Simulation summary

r²SCAN+rVV10+SOC run on MoSe₈Sn₃ (P3̄m1) (remark: doubtful: it includes the strain energy of another functional's geometry) finished: formation energy = -0.36 eV per atom
PBEsol run on wurtzite GeSi, under biaxial strain of +3% in the (0001) plane, other dimensions fixed finished: mean distance to the nearest neighbour = 2.432 Å, shortest distance from Ge to its first shell of neighbours = 2.432 Å, longest distance from Ge to its first shell of neighbours = 2.448 Å
PBE run on GeSeSnTe (P4mm) finished: volume = 29.4 Å³ per atom
PET-OMat-S (machine-learned potential) run on Ni₂PrSi₃ (P6/mmm) finished: lowest optical phonon at the zone centre (negative if imaginary) = 130.8 cm⁻¹
PET-OMAD-S (machine-learned potential) run on Cr₃MoO₁₂ (R3̄) (remark: without LO-TO splitting) finished: highest zone-center phonon frequency = 924 cm⁻¹
PBE+U run on MnO₄Rb₆ (P6₃mc) finished: net magnetic moment = 0.00 μB per atom
PET-OMat-S (machine-learned potential) run on Nb₅Ru₇TiW (Amm2) (remark: without LO-TO splitting) finished: highest zone-center phonon frequency = 256 cm⁻¹
PET-OMAD-S (machine-learned potential) run on Al₃InSb₄ (Amm2) finished: volume = 30.4 Å³ per atom
SevenNet-0 (machine-learned potential) run on Sm2TiAlO6 (R-3) finished: elastic constant C11 = 248.0 GPa, elastic constant C12 = 163.3 GPa, elastic constant C13 = 106.8 GPa, elastic constant C33 = 237.0 GPa, elastic constant C44 = -6.61 GPa
PBE run on Hf3Zr4N7 (C2/m), +3% biaxial strain in the (100) plane finished: volume = 12.4 Å³ per atom
HSE06@PBE run on HfPt2SSe5, sheet, +2% uniaxial strain along a shortest lattice vector, other dimensions held (remark: doubtful) finished: electron affinity = 4.60 eV
PBE run on hexagonal CdTe finished: shear modulus (Hill average) = 13.40 GPa, Young's modulus (Hill average) = 35.73 GPa, elastic constant C11 = 54.62 GPa, elastic constant C12 = 28.78 GPa, elastic constant C13 = 22.65 GPa [measured: CdTe (F-43m): shear modulus = 14.2 GPa, Young's modulus = 36.5 GPa (polycrystal, 298 K, hot-pressed Irtran)]
PBE run on CdO₂Zn (P4̄m2) finished: volume = 14.4 Å³ per atom
PBEsol+D3(BJ) run on γ-N₄Si₃ (remark: doubtful: it includes the strain energy of another functional's geometry) finished: energy relative to the P63/m structure = 27.07 meV/atom
r2SCAN run on MgZnHfSnO6 (R3), +1.2% uniaxial strain along [0001] finished: energy relative to the unstrained cell = 1.011 meV/atom, uniaxial stress, positive in tension = 2.602 GPa
TPSS run on M'-O₄TaY (P2/c), (100)-plane biaxial strain: -1% finished: hole mass (harmonic mean over directions) = 1.808 m_e